Relaxed structures from a DFT study of Be on C's site next to O on C's site in C (Fd-3m)

They can include metastable forms and reference structures, such as a clean host or a free molecule. Learned potentials proposed many of the starting structures, and made any amorphous part.

A periodic cell (BeC214O, charge -2), relaxed in HSE06:
216
Lattice="0 0 10.6793 0 -10.6793 0 10.6793 0 0" pbc="T T T"
C 0.442 -10.235 0.444
C 4.007 -10.227 0.445
C 7.564 -10.24 0.443
C 2.222 -8.451 0.442
C 5.79 -8.459 0.446
C 9.323 -8.476 0.438
C 0.429 -6.707 0.409
C 4.042 -6.72 0.372
C 7.563 -6.674 0.443
C 5.783 -4.892 0.45
C 9.354 -4.9 0.442
C 0.454 -3.105 0.443
C 7.571 -3.115 0.446
C 5.799 -1.321 0.448
C 9.348 -1.337 0.445
C 4.046 -3.064 0.459
C 2.23 -1.321 0.45
O 2.377 -4.547 0.597
C 10.221 -9.356 1.334
C 3.112 -9.336 1.332
C 6.679 -9.346 1.331
C 1.312 -7.578 1.34
C 4.891 -7.561 1.313
C 8.452 -7.567 1.33
Be 3.108 -5.755 1.328
C 6.673 -5.782 1.335
C 10.251 -5.793 1.315
C 8.462 -4.008 1.333
C 3.13 -2.192 1.35
C 6.691 -2.213 1.34
C 10.239 -2.222 1.336
C 1.336 -0.438 1.338
C 4.902 -0.433 1.338
C 8.457 -0.447 1.335
C 4.918 -3.982 1.361
C 1.369 -3.912 1.361
C 2.225 -10.227 2.227
C 5.788 -10.226 2.226
C 9.34 -10.238 2.224
C 0.428 -8.469 2.215
C 7.563 -8.451 2.223
C 3.998 -8.442 2.218
C 5.777 -6.665 2.221
C 9.35 -6.674 2.217
C 0.479 -4.902 2.201
C 7.569 -4.893 2.224
C 5.808 -3.094 2.227
C 9.352 -3.115 2.223
C 0.448 -1.327 2.231
C 4.015 -1.315 2.235
C 7.574 -1.33 2.226
C 2.152 -6.72 2.261
C 4.075 -4.823 2.295
C 2.239 -3.064 2.266
C 1.33 -9.344 3.115
C 4.891 -9.334 3.111
C 8.452 -9.343 3.113
C 3.093 -7.561 3.111
C 6.67 -7.558 3.109
C 10.23 -7.566 3.111
C 1.329 -5.8 3.119
C 4.908 -5.758 3.128
C 8.459 -5.785 3.109
C 3.141 -3.982 3.138
C 6.684 -3.999 3.12
C 10.252 -4.004 3.101
C 1.342 -2.2 3.136
C 4.903 -2.213 3.123
C 8.461 -2.224 3.116
C 3.118 -0.433 3.121
C 6.678 -0.44 3.116
C 10.233 -0.443 3.116
C 0.444 -10.235 4.005
C 4.006 -10.226 4.008
C 7.565 -10.231 4.004
C 2.226 -8.459 4.01
C 9.341 -8.454 4.001
C 5.782 -8.447 4.001
C 0.431 -6.668 4.012
C 4.001 -6.665 3.997
C 7.565 -6.672 4.002
C 2.23 -4.892 4.003
C 5.801 -4.895 4.021
C 9.352 -4.896 3.998
C 0.452 -3.112 4.007
C 4.007 -3.094 4.028
C 7.572 -3.113 4.007
C 2.229 -1.321 4.019
C 5.789 -1.328 4.009
C 9.348 -1.335 4.006
C 3.111 -9.346 4.899
C 6.672 -9.341 4.892
C 10.232 -9.345 4.891
C 1.331 -7.564 4.893
C 4.889 -7.558 4.89
C 8.451 -7.565 4.891
C 3.115 -5.782 4.892
C 6.681 -5.78 4.901
C 10.228 -5.788 4.898
C 1.339 -4.006 4.896
C 4.9 -3.999 4.904
C 8.46 -4.004 4.893
C 3.12 -2.213 4.91
C 6.678 -2.223 4.898
C 10.237 -2.227 4.896
C 1.336 -0.443 4.899
C 4.896 -0.44 4.898
C 8.455 -0.445 4.895
C 2.224 -10.24 5.784
C 5.785 -10.231 5.784
C 9.344 -10.236 5.783
C 0.442 -8.458 5.779
C 4.003 -8.451 5.783
C 7.562 -8.454 5.782
C 2.223 -6.674 5.783
C 5.782 -6.672 5.784
C 9.337 -6.675 5.782
C 0.444 -4.896 5.785
C 4.004 -4.893 5.788
C 7.565 -4.897 5.785
C 2.227 -3.115 5.791
C 5.787 -3.113 5.791
C 9.348 -3.117 5.785
C 0.446 -1.338 5.787
C 4.006 -1.33 5.793
C 7.566 -1.335 5.786
C 1.334 -9.356 6.663
C 4.893 -9.343 6.672
C 8.452 -9.346 6.672
C 3.11 -7.567 6.672
C 6.671 -7.565 6.671
C 10.23 -7.568 6.668
C 1.332 -5.788 6.674
C 4.89 -5.785 6.679
C 8.447 -5.786 6.667
C 3.113 -4.008 6.682
C 6.673 -4.004 6.68
C 10.233 -4.01 6.675
C 1.335 -2.23 6.68
C 4.896 -2.224 6.681
C 8.456 -2.228 6.675
C 3.115 -0.447 6.677
C 6.675 -0.445 6.675
C 10.234 -0.45 6.674
C 2.218 -8.476 7.543
C 9.33 -4.903 7.55
C 0.443 -10.24 7.56
C 4.004 -10.238 7.56
C 7.564 -10.236 7.564
C 5.782 -8.454 7.561
C 9.342 -8.458 7.561
C 0.439 -6.684 7.554
C 3.997 -6.674 7.57
C 7.562 -6.675 7.557
C 2.222 -4.9 7.574
C 5.778 -4.896 7.572
C 0.447 -3.124 7.572
C 4.003 -3.115 7.572
C 7.565 -3.117 7.567
C 2.225 -1.337 7.567
C 5.786 -1.335 7.567
C 9.345 -1.34 7.565
C 3.114 -9.356 8.44
C 1.338 -7.598 8.424
C 4.891 -7.566 8.45
C 8.448 -7.568 8.45
C 6.678 -5.788 8.448
C 10.211 -5.786 8.431
C 10.231 -9.353 8.451
C 6.671 -9.345 8.452
C 3.095 -5.793 8.471
C 1.334 -4.021 8.47
C 4.882 -4.004 8.472
C 8.455 -4.01 8.453
C 3.116 -2.222 8.459
C 6.676 -2.227 8.456
C 10.237 -2.231 8.456
C 1.334 -0.447 8.454
C 4.897 -0.443 8.453
C 8.454 -0.45 8.453
C 2.224 -10.235 9.341
C 5.786 -10.235 9.344
C 9.34 -10.24 9.342
C 0.438 -8.469 9.337
C 3.995 -8.469 9.328
C 7.56 -8.458 9.341
C 2.189 -6.707 9.328
C 5.792 -6.668 9.33
C 9.335 -6.684 9.339
C 0.44 -4.947 9.339
C 7.566 -4.896 9.344
C 9.353 -3.125 9.346
C 0.445 -1.334 9.344
C 4.011 -1.327 9.347
C 7.567 -1.338 9.345
C 3.981 -4.902 9.378
C 2.223 -3.105 9.353
C 5.787 -3.112 9.352
C 1.195 -5.956 10.095
C 8.443 -9.356 10.233
C 1.333 -9.347 10.232
C 4.895 -9.344 10.229
C 3.121 -7.578 10.211
C 6.673 -7.564 10.23
C 10.204 -7.598 10.237
C 4.899 -5.8 10.228
C 8.454 -5.788 10.231
C 6.676 -4.006 10.238
C 10.25 -4.021 10.233
C 1.337 -2.213 10.236
C 4.916 -2.2 10.241
C 8.46 -2.23 10.234
C 3.118 -0.438 10.235
C 6.68 -0.443 10.235
C 10.234 -0.447 10.233
C 3.142 -3.912 10.269

A periodic cell (BeC214O, charge -1, net moment 1 μB), relaxed in HSE06:
216
Lattice="0 0 10.6793 0 -10.6793 0 10.6793 0 0" pbc="T T T"
C 4.007 -10.232 0.445
C 7.591 -10.241 0.428
C 5.789 -8.454 0.444
C 2.247 -8.434 0.446
C 4.012 -6.669 0.445
C 7.566 -6.668 0.449
C 2.227 -4.888 0.445
C 5.78 -4.899 0.444
C 9.345 -4.889 0.446
C 0.439 -3.103 0.438
C 4.002 -3.112 0.444
C 7.547 -3.131 0.438
C 2.217 -1.326 0.44
C 5.788 -1.334 0.441
C 0.51 -10.16 0.51
C 9.36 -8.418 0.475
C 0.453 -6.659 0.453
C 9.271 -1.38 0.483
C 3.123 -9.339 1.339
C 6.687 -9.342 1.325
C 1.342 -7.554 1.342
C 4.899 -7.563 1.336
C 8.459 -7.547 1.349
C 3.117 -5.78 1.336
C 6.673 -5.783 1.336
C 10.237 -5.775 1.34
C 1.331 -3.995 1.331
C 4.892 -4.004 1.333
C 8.45 -4.006 1.335
C 3.11 -2.218 1.33
C 6.67 -2.227 1.334
C 10.213 -2.222 1.332
C 8.446 -0.461 1.343
C 1.345 -0.419 1.345
C 4.897 -0.444 1.331
C 10.26 -9.323 1.357
C 2.239 -10.234 2.239
C 5.79 -10.235 2.22
C 9.349 -10.232 2.223
C 4.01 -8.452 2.227
C 7.57 -8.452 2.226
C 0.446 -8.434 2.246
C 2.228 -6.668 2.228
C 5.787 -6.674 2.226
C 9.348 -6.664 2.235
C 0.446 -4.888 2.227
C 4.004 -4.892 2.224
C 7.563 -4.895 2.225
C 2.221 -3.108 2.221
C 5.781 -3.115 2.222
C 9.346 -3.12 2.23
C 0.441 -1.326 2.216
C 4.004 -1.333 2.223
C 7.549 -1.329 2.235
C 1.339 -9.339 3.123
C 4.899 -9.343 3.113
C 8.458 -9.346 3.115
C 3.117 -7.562 3.117
C 6.676 -7.566 3.115
C 10.239 -7.553 3.128
C 1.336 -5.78 3.117
C 4.894 -5.784 3.114
C 8.454 -5.783 3.118
C 3.112 -4.001 3.112
C 6.672 -4.005 3.112
C 10.231 -4.006 3.118
C 1.33 -2.218 3.109
C 4.891 -2.225 3.111
C 8.451 -2.225 3.114
C 3.121 -0.44 3.12
C 6.667 -0.447 3.119
C 10.234 -0.442 3.112
C 0.445 -10.232 4.007
C 4.006 -10.235 4.006
C 7.563 -10.235 4.004
C 2.227 -8.452 4.01
C 5.787 -8.455 4.005
C 9.346 -8.453 4.009
C 0.446 -6.669 4.011
C 4.006 -6.674 4.005
C 7.565 -6.677 4.006
C 2.225 -4.892 4.004
C 5.783 -4.896 4.003
C 9.344 -4.899 4.005
C 0.444 -3.112 4.002
C 4.002 -3.114 4.001
C 7.561 -3.118 4
C 2.223 -1.333 4.004
C 5.777 -1.335 4.003
C 9.343 -1.334 4.002
C 3.114 -9.343 4.899
C 6.674 -9.347 4.895
C 10.234 -9.345 4.898
C 1.336 -7.563 4.899
C 4.895 -7.566 4.895
C 8.455 -7.568 4.898
C 3.115 -5.784 4.894
C 6.673 -5.788 4.893
C 10.235 -5.786 4.896
C 1.334 -4.004 4.891
C 4.892 -4.006 4.892
C 8.452 -4.013 4.886
C 3.111 -2.225 4.891
C 6.669 -2.229 4.887
C 10.231 -2.226 4.892
C 1.331 -0.444 4.897
C 4.889 -0.447 4.889
C 8.452 -0.448 4.892
C 2.22 -10.235 5.79
C 5.774 -10.239 5.774
C 9.343 -10.238 5.788
C 0.444 -8.454 5.789
C 4.005 -8.455 5.787
C 7.566 -8.46 5.79
C 2.226 -6.674 5.786
C 5.785 -6.678 5.784
C 9.344 -6.675 5.785
C 0.445 -4.899 5.779
C 4.003 -4.896 5.783
C 7.562 -4.9 5.78
C 2.223 -3.115 5.78
C 5.781 -3.118 5.781
C 9.341 -3.131 5.768
C 0.441 -1.334 5.788
C 4.003 -1.335 5.777
C 7.558 -1.344 5.772
C 8.451 -2.255 6.646
C 8.457 -9.356 6.682
C 1.325 -9.342 6.687
C 4.895 -9.347 6.674
C 3.116 -7.566 6.676
C 6.676 -7.568 6.676
C 10.237 -7.559 6.675
C 1.337 -5.783 6.673
C 4.893 -5.788 6.673
C 8.454 -5.786 6.673
C 3.112 -4.005 6.672
C 6.67 -4.013 6.67
C 10.235 -4.016 6.662
C 1.334 -2.227 6.67
C 4.887 -2.229 6.669
C 6.651 -0.451 6.651
C 3.119 -0.447 6.667
C 10.22 -0.448 6.684
C 7.55 -10.263 7.549
C 0.439 -3.131 7.547
C 9.331 -1.371 7.543
C 2.235 -1.329 7.549
C 0.429 -10.241 7.591
C 4.005 -10.235 7.563
C 2.226 -8.452 7.57
C 5.79 -8.46 7.566
C 9.344 -8.441 7.568
C 0.449 -6.668 7.566
C 4.006 -6.677 7.565
C 7.563 -6.672 7.563
C 2.226 -4.895 7.563
C 5.781 -4.9 7.562
C 9.344 -4.896 7.561
C 4 -3.118 7.561
C 7.557 -3.13 7.557
C 5.772 -1.344 7.558
C 8.298 -0.629 8.298
C 10.244 -2.243 8.435
C 1.343 -0.461 8.446
C 6.683 -9.356 8.456
C 3.115 -9.346 8.458
C 10.257 -9.265 8.475
C 4.899 -7.568 8.455
C 8.456 -7.551 8.455
C 1.349 -7.547 8.459
C 3.118 -5.783 8.454
C 6.673 -5.786 8.453
C 10.237 -5.779 8.454
C 1.336 -4.006 8.45
C 4.886 -4.013 8.452
C 8.453 -4.008 8.453
C 6.647 -2.255 8.451
C 3.114 -2.225 8.451
C 4.893 -0.448 8.452
C 2.223 -10.232 9.348
C 5.788 -10.238 9.343
C 4.009 -8.453 9.345
C 7.569 -8.441 9.344
C 2.235 -6.664 9.347
C 5.786 -6.675 9.344
C 9.348 -6.663 9.348
C 0.446 -4.889 9.344
C 4.005 -4.899 9.344
C 7.561 -4.896 9.344
C 2.231 -3.12 9.345
C 5.768 -3.131 9.341
C 9.342 -3.115 9.342
C 0.483 -1.38 9.27
C 7.543 -1.371 9.331
C 4.002 -1.334 9.343
O 9.417 -9.968 9.417
C 0.475 -8.418 9.36
C 4.899 -9.345 10.234
C 3.128 -7.553 10.239
C 6.675 -7.559 10.236
C 10.246 -7.539 10.245
C 1.34 -5.775 10.236
C 4.896 -5.786 10.235
C 8.455 -5.779 10.236
C 3.119 -4.006 10.231
C 6.662 -4.016 10.235
C 10.233 -3.999 10.233
C 1.332 -2.222 10.213
C 4.892 -2.226 10.231
C 8.435 -2.243 10.244
C 3.112 -0.442 10.234
C 6.684 -0.448 10.22
Be 10.237 -0.421 10.237
C 1.357 -9.323 10.259
C 8.475 -9.265 10.257

A periodic cell (BeC214O, charge +1, net moment 1 μB), relaxed in HSE06:
216
Lattice="0 0 10.6793 0 -10.6793 0 10.6793 0 0" pbc="T T T"
C 4.007 -10.233 0.447
C 7.564 -10.247 0.445
C 5.781 -8.452 0.446
C 9.357 -8.454 0.445
C 2.247 -8.433 0.444
C 0.448 -6.672 0.447
C 4.009 -6.669 0.445
C 7.562 -6.671 0.446
C 2.226 -4.895 0.446
C 5.779 -4.899 0.445
C 9.343 -4.897 0.447
C 0.441 -3.118 0.446
C 4.005 -3.116 0.446
C 7.543 -3.137 0.444
C 2.228 -1.331 0.446
C 5.782 -1.338 0.447
C 0.525 -10.167 0.481
C 9.277 -1.415 0.481
C 3.121 -9.34 1.337
C 6.671 -9.339 1.338
C 10.25 -9.337 1.342
C 1.341 -7.558 1.337
C 4.894 -7.562 1.337
C 8.449 -7.561 1.338
C 3.116 -5.783 1.336
C 6.672 -5.784 1.337
C 10.234 -5.785 1.335
C 1.334 -4.004 1.334
C 4.893 -4.006 1.336
C 8.45 -4.011 1.337
C 3.114 -2.224 1.334
C 6.669 -2.23 1.337
C 10.219 -2.237 1.339
C 8.447 -0.461 1.342
C 1.347 -0.43 1.339
C 4.895 -0.445 1.335
C 2.238 -10.235 2.234
C 5.784 -10.237 2.226
C 9.349 -10.239 2.219
C 4.008 -8.452 2.227
C 7.565 -8.455 2.226
C 0.447 -8.442 2.234
C 2.227 -6.671 2.227
C 5.784 -6.674 2.226
C 9.347 -6.674 2.226
C 0.445 -4.895 2.226
C 4.004 -4.894 2.226
C 7.562 -4.898 2.227
C 2.223 -3.113 2.223
C 5.781 -3.117 2.227
C 9.345 -3.128 2.234
C 0.442 -1.332 2.216
C 4.005 -1.335 2.226
C 7.552 -1.337 2.234
C 1.338 -9.343 3.116
C 4.896 -9.343 3.116
C 8.457 -9.347 3.112
C 3.116 -7.563 3.115
C 6.674 -7.564 3.116
C 10.237 -7.559 3.119
C 1.336 -5.783 3.115
C 4.894 -5.784 3.115
C 8.453 -5.786 3.116
C 3.114 -4.004 3.114
C 6.673 -4.006 3.115
C 10.232 -4.011 3.12
C 1.332 -2.222 3.11
C 4.893 -2.226 3.115
C 8.453 -2.228 3.116
C 3.121 -0.443 3.12
C 6.669 -0.447 3.119
C 10.236 -0.446 3.11
C 0.446 -10.234 4.002
C 4.008 -10.235 4.007
C 7.564 -10.235 4.003
C 2.227 -8.453 4.005
C 5.785 -8.454 4.005
C 9.345 -8.454 4.003
C 0.446 -6.671 4.007
C 4.005 -6.674 4.005
C 7.564 -6.675 4.005
C 2.225 -4.893 4.004
C 5.784 -4.895 4.005
C 9.345 -4.898 4.007
C 0.445 -3.115 4.003
C 4.003 -3.115 4.004
C 7.563 -3.117 4.005
C 2.225 -1.335 4.003
C 5.781 -1.336 4.006
C 9.344 -1.336 4.002
C 3.116 -9.343 4.895
C 6.675 -9.345 4.893
C 10.236 -9.344 4.891
C 1.337 -7.562 4.893
C 4.895 -7.564 4.894
C 8.455 -7.565 4.893
C 3.115 -5.784 4.894
C 6.674 -5.785 4.894
C 10.235 -5.784 4.895
C 1.335 -4.004 4.893
C 4.894 -4.005 4.894
C 8.453 -4.006 4.895
C 3.114 -2.225 4.893
C 6.672 -2.227 4.893
C 10.234 -2.225 4.893
C 1.335 -0.445 4.893
C 4.894 -0.445 4.895
C 8.454 -0.446 4.891
C 2.225 -10.236 5.783
C 5.782 -10.233 5.781
C 9.344 -10.234 5.779
C 0.446 -8.453 5.78
C 4.005 -8.454 5.784
C 7.563 -8.453 5.781
C 2.226 -6.674 5.783
C 5.784 -6.674 5.783
C 9.343 -6.672 5.781
C 0.446 -4.896 5.781
C 4.005 -4.895 5.783
C 7.564 -4.895 5.784
C 2.226 -3.116 5.781
C 5.784 -3.116 5.783
C 9.346 -3.115 5.783
C 0.446 -1.336 5.783
C 4.006 -1.336 5.781
C 7.563 -1.336 5.78
C 1.338 -9.338 6.672
C 4.895 -9.344 6.673
C 8.455 -9.345 6.666
C 3.116 -7.563 6.673
C 6.674 -7.564 6.673
C 10.239 -7.555 6.665
C 1.337 -5.783 6.672
C 4.894 -5.784 6.673
C 8.454 -5.785 6.673
C 3.115 -4.005 6.673
C 6.673 -4.006 6.673
C 10.233 -4.009 6.67
C 1.336 -2.226 6.672
C 4.893 -2.227 6.672
C 8.448 -2.228 6.672
C 6.665 -0.45 6.665
C 3.12 -0.444 6.67
C 10.233 -0.443 6.67
C 0.444 -10.243 7.565
C 4.006 -10.233 7.562
C 7.551 -10.23 7.552
C 2.228 -8.453 7.564
C 5.783 -8.452 7.562
C 9.34 -8.441 7.552
C 0.447 -6.67 7.561
C 4.005 -6.674 7.563
C 7.562 -6.673 7.562
C 2.227 -4.896 7.562
C 5.784 -4.895 7.563
C 9.343 -4.896 7.562
C 0.449 -3.129 7.552
C 4.006 -3.117 7.562
C 7.563 -3.118 7.564
C 2.239 -1.339 7.552
C 5.78 -1.337 7.561
C 9.353 -1.334 7.565
C 10.272 -9.284 8.398
C 1.339 -7.56 8.448
C 6.67 -2.229 8.448
C 8.395 -0.482 8.398
C 3.118 -9.343 8.454
C 6.666 -9.345 8.454
C 4.895 -7.563 8.453
C 8.455 -7.556 8.454
C 3.116 -5.784 8.453
C 6.674 -5.785 8.453
C 10.235 -5.783 8.453
C 1.336 -4.008 8.454
C 4.894 -4.006 8.453
C 8.454 -4.008 8.454
C 3.118 -2.226 8.454
C 10.235 -2.234 8.458
C 1.344 -0.445 8.458
C 4.893 -0.446 8.453
C 2.233 -10.229 9.349
C 5.78 -10.234 9.344
O 9.279 -10.169 9.265
C 4.007 -8.451 9.344
C 7.552 -8.441 9.339
C 2.228 -6.672 9.346
C 5.782 -6.672 9.343
C 9.345 -6.67 9.344
C 0.445 -4.896 9.344
C 4.007 -4.897 9.344
C 7.561 -4.897 9.344
C 2.239 -3.129 9.342
C 5.782 -3.117 9.346
C 9.339 -3.123 9.349
C 0.534 -1.424 9.265
C 4.006 -1.335 9.344
C 0.45 -8.451 9.357
C 7.561 -1.34 9.357
C 4.893 -9.343 10.235
C 3.126 -7.554 10.236
C 6.665 -7.555 10.24
C 10.234 -7.559 10.232
C 1.336 -5.784 10.234
C 4.894 -5.784 10.236
C 8.453 -5.783 10.235
C 3.12 -4.01 10.235
C 6.664 -4.016 10.236
C 10.234 -4.007 10.235
C 1.34 -2.23 10.235
C 4.894 -2.226 10.234
C 3.117 -0.444 10.235
C 6.669 -0.445 10.232
C 1.364 -9.322 10.251
C 8.39 -9.28 10.277
C 8.432 -2.254 10.251
Be 10.19 -0.4 10.267

A periodic cell (BeC214O), relaxed in HSE06:
216
Lattice="0 0 10.6793 0 -10.6793 0 10.6793 0 0" pbc="T T T"
C 4.004 -10.234 0.444
C 7.566 -10.249 0.447
C 5.782 -8.453 0.445
C 9.359 -8.456 0.447
C 2.241 -8.437 0.441
C 0.447 -6.672 0.446
C 4.008 -6.67 0.443
C 7.563 -6.671 0.445
C 2.225 -4.893 0.443
C 5.78 -4.898 0.443
C 9.344 -4.893 0.444
C 0.441 -3.108 0.439
C 4.003 -3.115 0.443
C 7.547 -3.131 0.441
C 2.218 -1.331 0.439
C 5.782 -1.337 0.446
C 0.497 -10.161 0.495
C 9.271 -1.387 0.495
C 3.118 -9.341 1.336
C 6.673 -9.34 1.335
C 1.339 -7.559 1.337
C 4.894 -7.562 1.336
C 8.45 -7.563 1.335
C 3.115 -5.782 1.334
C 6.672 -5.784 1.336
C 10.234 -5.783 1.333
C 1.331 -4 1.33
C 4.892 -4.005 1.334
C 8.451 -4.008 1.336
C 3.11 -2.221 1.33
C 6.669 -2.229 1.337
C 10.216 -2.23 1.338
C 1.34 -0.426 1.338
C 4.893 -0.445 1.333
C 10.255 -9.331 1.351
C 8.441 -0.465 1.351
C 2.235 -10.236 2.233
C 5.783 -10.236 2.225
C 9.346 -10.236 2.223
C 4.006 -8.453 2.225
C 7.565 -8.455 2.225
C 0.443 -8.437 2.24
C 2.226 -6.671 2.225
C 5.784 -6.674 2.225
C 9.347 -6.673 2.225
C 0.445 -4.893 2.223
C 4.003 -4.893 2.223
C 7.563 -4.896 2.225
C 2.222 -3.112 2.22
C 5.781 -3.116 2.225
C 9.346 -3.124 2.233
C 0.441 -1.331 2.217
C 4.003 -1.335 2.223
C 7.547 -1.333 2.24
C 1.337 -9.341 3.117
C 4.896 -9.343 3.114
C 8.457 -9.346 3.113
C 3.115 -7.563 3.114
C 6.674 -7.564 3.114
C 10.237 -7.556 3.122
C 1.336 -5.782 3.113
C 4.894 -5.784 3.114
C 8.453 -5.785 3.114
C 3.113 -4.003 3.111
C 6.673 -4.005 3.114
C 10.232 -4.01 3.118
C 1.331 -2.221 3.109
C 4.892 -2.225 3.113
C 8.451 -2.227 3.117
C 3.12 -0.442 3.118
C 6.666 -0.448 3.122
C 10.234 -0.445 3.111
C 0.446 -10.234 4.002
C 4.008 -10.235 4.006
C 7.563 -10.235 4.004
C 2.226 -8.453 4.005
C 5.785 -8.454 4.004
C 9.345 -8.453 4.004
C 0.445 -6.67 4.006
C 4.005 -6.674 4.003
C 7.564 -6.675 4.004
C 2.225 -4.893 4.002
C 5.784 -4.895 4.003
C 9.345 -4.898 4.006
C 0.445 -3.115 4.002
C 4.003 -3.115 4.002
C 7.563 -3.116 4.005
C 2.225 -1.335 4.002
C 5.78 -1.335 4.006
C 9.344 -1.336 4.002
C 3.116 -9.343 4.894
C 6.675 -9.345 4.893
C 10.236 -9.344 4.891
C 1.337 -7.562 4.893
C 4.895 -7.564 4.893
C 8.455 -7.565 4.893
C 3.115 -5.784 4.892
C 6.674 -5.785 4.893
C 10.236 -5.785 4.893
C 1.336 -4.005 4.89
C 4.894 -4.005 4.892
C 8.453 -4.006 4.894
C 3.115 -2.225 4.89
C 6.672 -2.227 4.893
C 10.234 -2.225 4.892
C 1.335 -0.445 4.892
C 4.895 -0.446 4.893
C 8.454 -0.446 4.891
C 2.226 -10.236 5.782
C 5.783 -10.234 5.781
C 9.345 -10.235 5.779
C 0.447 -8.453 5.78
C 4.005 -8.454 5.783
C 7.563 -8.453 5.782
C 2.226 -6.674 5.783
C 5.784 -6.674 5.783
C 9.344 -6.673 5.781
C 0.445 -4.898 5.778
C 4.005 -4.895 5.782
C 7.564 -4.895 5.783
C 2.226 -3.116 5.779
C 5.784 -3.116 5.783
C 9.347 -3.116 5.782
C 0.447 -1.337 5.781
C 4.008 -1.335 5.778
C 7.563 -1.337 5.78
C 1.337 -9.34 6.671
C 4.895 -9.345 6.673
C 8.456 -9.346 6.666
C 3.116 -7.564 6.673
C 6.675 -7.564 6.673
C 10.24 -7.557 6.665
C 1.337 -5.784 6.671
C 4.895 -5.785 6.673
C 8.455 -5.785 6.673
C 3.115 -4.005 6.671
C 6.674 -4.006 6.673
C 10.237 -4.013 6.664
C 1.339 -2.229 6.667
C 4.894 -2.227 6.671
C 8.45 -2.226 6.671
C 6.667 -0.45 6.665
C 3.123 -0.448 6.664
C 10.234 -0.445 6.669
C 0.443 -3.131 7.546
C 2.241 -1.333 7.546
C 0.448 -10.249 7.564
C 4.006 -10.235 7.561
C 7.554 -10.232 7.553
C 2.227 -8.455 7.564
C 5.784 -8.453 7.562
C 9.342 -8.444 7.553
C 0.447 -6.671 7.561
C 4.005 -6.675 7.563
C 7.563 -6.673 7.562
C 2.226 -4.896 7.561
C 5.785 -4.895 7.563
C 9.345 -4.895 7.561
C 4.006 -3.116 7.561
C 7.565 -3.117 7.564
C 5.782 -1.337 7.561
C 9.359 -1.338 7.564
C 10.268 -9.296 8.404
C 1.337 -7.563 8.449
C 1.337 -4.008 8.45
C 3.118 -2.227 8.45
C 6.673 -2.226 8.449
C 10.255 -2.243 8.44
C 1.353 -0.465 8.44
C 8.406 -0.478 8.404
C 3.115 -9.346 8.455
C 6.668 -9.346 8.454
C 4.895 -7.565 8.453
C 8.456 -7.558 8.454
C 3.116 -5.785 8.451
C 6.675 -5.785 8.453
C 10.236 -5.782 8.452
C 4.896 -4.006 8.451
C 8.457 -4.005 8.455
C 4.893 -0.446 8.452
C 2.225 -10.236 9.344
C 5.781 -10.235 9.344
O 9.273 -10.163 9.272
C 4.006 -8.453 9.343
C 7.554 -8.444 9.34
C 2.226 -6.673 9.345
C 5.783 -6.673 9.342
C 9.345 -6.67 9.344
C 0.446 -4.893 9.342
C 4.008 -4.898 9.343
C 7.563 -4.895 9.343
C 2.235 -3.124 9.344
C 5.783 -3.116 9.345
C 9.346 -3.114 9.344
C 0.497 -1.387 9.27
C 4.004 -1.336 9.342
C 0.448 -8.456 9.357
C 7.566 -1.338 9.357
C 4.893 -9.344 10.234
C 3.123 -7.556 10.236
C 6.667 -7.557 10.238
C 10.234 -7.56 10.233
C 1.335 -5.783 10.233
C 4.895 -5.785 10.234
C 8.454 -5.782 10.234
C 3.12 -4.01 10.23
C 6.666 -4.013 10.236
C 10.234 -4.002 10.233
C 1.34 -2.23 10.214
C 4.893 -2.225 10.233
C 3.112 -0.445 10.233
C 6.671 -0.445 10.233
C 1.353 -9.331 10.253
C 8.406 -9.296 10.266
C 8.441 -2.243 10.253
Be 10.254 -0.465 10.253
